formula & case & theory & remark & result \\
\hline
a-In-Ga-O (cation ratio In:Ga = 2:1) & O atom (neighbours Ga at 1.88 Å (which has 5 O), Ga at 2.04 Å (5 O), In at 2.15 Å (6 O); 2.49 Å from the defect) at an O vacancy (charge 0; the missing O was bonded to 1 In and 2 Ga; nearest metals Ga at 2.0 Å, In at 2.1 Å, Ga at 2.3 Å, In at 2.4 Å and In at 3.2 Å), 1 eV line broadening, absolute energy scale set by the measured peak of ZnO & r2SCAN with half a core hole & not checked against measurements; a learned potential made the glass & peak cross-section of the O K-edge absorption (1st of 2 peaks) 1.14 Mb; peak cross-section of the O K-edge absorption (2nd of 2 peaks) 1.05 Mb \\
Ni at the (221)[1-10] Σ9 STGB of fcc Rh & replacing Rh, 2.31 solute atoms per nm² & PBEsol + Landauer transport & the same calculation in r2SCAN missed its lab check on pure metals' clean boundaries; what a magnetic solute adds depends strongly on the functional; the functionals differ on the solute's moment; may not be converged; its magnetic state is unsure & specific resistance of one spin channel alone (spin up) 0.899 fΩ m²; specific resistance of one spin channel alone (spin down) 0.899 fΩ m² \\